{"compound": "thermal ALD of NiSi2 on Si-terminated NiSi2(111) from NiCl2, then SiH3Cl", "system": "doses: 10 Pa for 2 s then 100 Pa for 10 s, with 5 s purges", "method": "a mean-field microkinetic model on r2SCAN+rVV10//rev-vdW-DF2 (worse than guessing on published processes)", "remark": "this model missed its lab check; growth from the precursor alone may be false; some by-products' volatility is assumed; saturation is unsure, as dense layers rebuild the surface; self-limited growth, off the film's composition", "net Ni growth per cycle (200 °C) [atoms/nm²]": 0.18, "net Si growth per cycle (200 °C) [atoms/nm²]": 0.090}
{"compound": "gaseous SiMe3(O2CH)", "system": "name: (formato)trimethylsilane", "method": "ωB97M-V//ωB97X-D3(BJ)", "remark": "not checked against measurements", "vertical ionization energy [eV]": 10.60, "adiabatic ionization energy [eV]": 9.33}
{"compound": "Si + Ar system (two neutral atoms in free space)", "system": "lowest of the calculated electronic states", "method": "scalar-relativistic r2SCAN", "highest occupied orbital energy (0.45 Å apart) [eV]": -6.42, "highest occupied orbital energy (0.5 Å apart) [eV]": -6.23, "highest occupied orbital energy (0.6 Å apart) [eV]": -5.12, "highest occupied orbital energy (0.7 Å apart) [eV]": -3.41, "highest occupied orbital energy (0.8 Å apart) [eV]": -2.22, "highest occupied orbital energy (0.9 Å apart) [eV]": -3.14}
{"compound": "reaction AlH2(N(CH3)2)* → AlH(N(CH3)2)* + H* on Al-terminated γ-TiAl(110)", "method": "RPBE//rev-vdW-DF2", "remark": "the saddle is mainly another motion than the bond's breaking", "activation barrier from the adsorbed reactant [eV]": 0.26, "energy of the transition state relative to the gas-phase reactant [eV]": -1.22}
{"compound": "Nb", "space_group": "No. 229", "system": "dissolved Co", "method": "optB86b-vdW on r2SCAN geometries", "remark": "the same calculation in r2SCAN missed its lab check on differences between solutes", "equilibrium activation energy of diffusion by vacancies, from its most stable site [eV]": 4.02}
{"compound": "NiCl2(10-14)", "system": "reaction Ni* + Cl* + iPrOH(g) → Ni(OiPr)* + HCl(g) at a top Ni atom (originally bonded to 5 Cl), 1.44 nm² cell", "method": "r2SCAN+rVV10", "remark": "not checked against measurements", "reaction energy of the ligand's uptake [eV]": 0.48}
{"compound": "polar o-phase (Pca21) Hf0.5Zr0.5O2 (101) film with 8 layers of metal ions and vacuum on both sides", "system": "[001] polar axis, alternating Hf/Zr cation planes, OH⁻ adsorption on the positive face and H⁺ adsorption on the negative face, 1 of each per 74 Å² (1×2) cell", "method": "one-shot HSE06 on r2SCAN+rVV10 orbitals and geometries", "remark": "not checked against measurements; sensitive to the arrangement of H; the k-mesh can miss a band edge", "ionisation energy (polarization's positive face) [eV]": 6.24, "ionisation energy (polarization's negative face) [eV]": 6.93, "electron affinity (polarization's positive face) [eV]": 1.81, "electron affinity (polarization's negative face) [eV]": 2.50, "calculated band gap (counting any surface states) [eV]": 4.43}
{"compound": "substitutional Ta impurity at a lattice site 2.2 Å beneath the (111) surface of Ir", "method": "rev-vdW-DF2", "height of Ta above the clean surface's top atoms [Å]": -2.11, "displacement of Ta from the lattice site [Å]": 0.08, "distance from Ta to the nearest Ir [Å]": 2.66, "Bader charge of Ta [e]": 1.62, "largest displacement of a host atom [Å]": 0.05}
{"compound": "Rh2/H-Si(110), with one H on every top Si atom", "system": "lowest energy found, reactions with the surface allowed", "method": "PBEsol", "remark": "the same calculation in r2SCAN+rVV10 missed its lab check; it reacts with the surface, and a lower structure may well be missing", "binding energy per atom against isolated adatoms (positive if bound) [eV]": 0.63, "energy per atom relative to the bulk metal [eV]": 0.65, "binding energy per atom against free atoms (positive if bound) [eV]": 6.02}
{"compound": "gaseous c-C4H8", "system": "name: cyclobutane", "method": "r2SCAN-D4//ωB97X-D3(BJ)", "remark": "this method's mean absolute error is over its lab check's limit", "vertical ionization energy [eV]": 10.59}
{"compound": "isolated Ir atom on suspended defect-free single-layer 2H-MoS2, strained 6% biaxially in tension", "method": "rev-vdW-DF2 on r2SCAN+rVV10 geometries", "remark": "the same calculation in r2SCAN+rVV10 missed its lab check", "binding energy (at its deepest site, against the free atom, positive if bound) [eV]": 5.08, "energy relative to the free atom (at the transition state for passing through) [eV]": -3.67}
{"compound": "Al", "space_group": "No. 225", "system": "Cu-B pair (Cu on Al's site and interstitial B), periodic simulation cell of 108 sites", "method": "r2SCAN", "Cu-B distance (in the most stable configuration found) [Å]": 3.59}
{"compound": "gaseous FeF2", "system": "name: iron difluoride", "method": "binary-encounter-Bethe (BEB) theory on Hartree-Fock orbitals with an ωB97M-V threshold", "remark": "not checked against measurements; Hartree-Fock's electronic state may differ from DFT's", "electron-impact ionization rate coefficient (Maxwellian electrons, kT = 2 eV) [m³/s]": 1.7e-17, "electron-impact ionization rate coefficient (Maxwellian electrons, kT = 3 eV) [m³/s]": 2.5e-16, "electron-impact ionization rate coefficient (Maxwellian electrons, kT = 5 eV) [m³/s]": 2.7e-15, "electron-impact ionization rate coefficient (Maxwellian electrons, kT = 10 eV) [m³/s]": 2.1e-14}
{"compound": "gas-phase dissociative ionization e⁻ + AlMe(OiPr) → AlMe + OiPr⁺ (rearranged) + 2 e⁻", "method": "r2SCAN-D4//ωB97X-D3(BJ)", "remark": "not checked against measurements", "thermochemical threshold energy at 0 K [eV]": 9.24}
{"compound": "indium zinc oxide (amorphous, 1 In per 2 Zn)", "system": "O atom (bonded to 3 In and 1 Zn; 3.14 Å from the defect) at an O vacancy holding two H (charge +2; as one H on metal and a hydroxyl; the missing O was bonded to 2 In and 2 Zn; nearest metals Zn at 1.9 Å, In at 2.0 Å, In at 2.3 Å, Zn at 3.0 Å and Zn at 3.5 Å)", "method": "HSE06 on r2SCAN geometries", "remark": "such values missed their lab check; a learned potential made the glass", "quadrupole coupling C_Q of ¹⁷O [MHz]": 2.14}
{"compound": "amorphous Si3N4 with 4.3 NH2 and 4.3 NH per 100 Å² of surface", "system": "reaction N-H* + SiCl4 → N-SiCl3* + HCl, surface cell area 1.16 nm²", "method": "ωB97M-V//r2SCAN+rVV10", "remark": "r2SCAN+rVV10 missed its lab check on barriers; includes a surface proton's move; its edge-sharing tetrahedra may be unusually reactive; one patch of a glass that a learned potential made; the slab has a lower form", "activation barrier (from the adsorbed state) [eV]": 0.78}